At the r2SCAN level, tetragonal tin mercury selenide SnHg3Se4 in I4/mmm, #139 shows a volume of 24.3 Å³/atom.
According to PBEsol, MgLaNi2Sb2 in P-3m1 has a density of states within about 0.2 eV of the Fermi level of 0.514 states/eV per atom.
According to r²SCAN+D3(BJ), triclinic C4N5S3 in P-1, #2 (under an applied pressure of 1 GPa) has a density of states within about 0.4 eV of the Fermi level of 0.171 states/eV per atom.
According to HSE06, rhombohedral Ga5N2PAs2 in R3m, #160 has a density of states within about 0.2 eV of the Fermi level of 0.043 states/eV per atom.
According to RPA@PBEsol, TiFeGa in I4mm (remark: doubtful: it includes the strain energy of another functional's geometry) has a formation energy of -0.35 eV/atom.
According to r2SCAN, trigonal Ba-Y-Cu-Ga compound BaYCu2Ga2 in P-3m1, #164 (-1.2% [1-100] uniaxial strain) has a density of states within about 0.2 eV of the Fermi level of 0.645 states/eV per atom, an energy relative to the unstrained cell of 0.910 meV/atom and a uniaxial stress, positive in tension of -0.991 GPa.
According to TASK, Ga2CS in I-42d has a calculated band gap of 2.69 eV.
According to optB86b-vdW, MnAl2B2 in P4/mbm has a formation energy of -0.17 eV/atom.
According to rVV10, fcc Ar in Fm-3m has a volume of 34.5 Å³/atom.
According to MEAM (force field), tetragonal Mn-Fe-Co compound Mn5Fe2Co3 in P4/mmm, #123 (under biaxial strain of +2% in the (100) plane) has an energy relative to the unstrained cell of 2.900 meV/atom and a mean in-plane stress, positive in tension of 2.141 GPa.
At the GAM level, LaScWO6 in P312 shows a mean electron effective mass of 3.39 m_e.
At the r2SCAN level, trigonal B2PSb in P3m1, #156 shows a bulk modulus of 128 GPa.